When tetragonal AgGeMg2Te4 in I-42m is calculated with r²SCAN+rVV10, the interband ε2 (0.5 eV) is 0.00, the interband ε2 (0.75 eV) is 0.00, the interband ε2 (1 eV) is 0.18, the interband ε2 (1.25 eV) is 4.4, the interband ε2 (1.5 eV) is 4.8 and the interband ε2 (2 eV) is 5.1.